Formula & Symmetry & Case & Method & Lowest zone-center optical phonon frequency (negative if imaginary) [cm⁻¹] \\
\hline
ZrSi5N8 & #82 & - & PET-OMAD-S (machine-learned potential) & 79.92 \\
InGaSSe & - & 2D sheet & SevenNet-0 (machine-learned potential) & 33.83 \\
scandia & #167 & -3% uniaxial strain along [1-100] & PBEsol & 203.1 \\
AgCd2OH3 & #123 & - & MACE-MPA-0 (machine-learned potential) & -296.1 \\